Calculated properties

According to optB88-vdW, a neutral O vacancy (site 1 of 2) in SrW₂O₆ (strontium tungsten oxide) [No. 12] (27-atom supercell, referenced to the pure elements) (remark: doubtful: it includes the strain energy of another functional's geometry) has an E_f of 5.57 eV.
According to MACE-MPA-0 (machine-learned potential), a neutral As vacancy in Ta4InC2As [P-6m2] (32-atom cell, from the pure elements) has an E_f of 1.68 eV.
According to DFT-PBEsol, an intermetallic Gd₂Tl(11-20) slab [No. 194] (5.4 Å slab) has an average DOS within approximately ±0.2 eV of the Fermi level of 2.057 states/eV per atom and a spin polarisation of the electronic states near the Fermi level of -32.01 %.
According to DFT-r2SCAN, the (100) facet of MnZn₂N₃ (manganese zinc nitride) [No. 36] (14.1 Å slab) (remark: not the ground state) has an ionisation energy of 4.56 eV.
According to HSE06+D3(BJ), a free-standing 2D crystal of HfPtSe₃Te [No. 8] (1L nanosheet) (remark: doubtful) has an E_vac − E_CBM of 4.48 eV.
At the r²SCAN+D3(BJ) level, a substitutional Br impurity at the I site (site 2 of 2) in a sheet of Bi₂SSeI₂ (substituted fraction x = 1/12) (remark: doubtful) shows an E_vac − E_CBM of 4.45 eV.
At the DFT-PBEsol level, a neutral Si-on-vanadium antisite defect in V₂MoSi (vanadium molybdenum silicide) [No. 131] (32-atom supercell, referenced to the pure elements) shows an E_f of 0.87 eV.
According to DFT-r2SCAN, Pd substituting for Ge in stannite Cu2CdGeSe4 [I-42m] (1 in 5) has a ΔE_sub of 1.21 eV.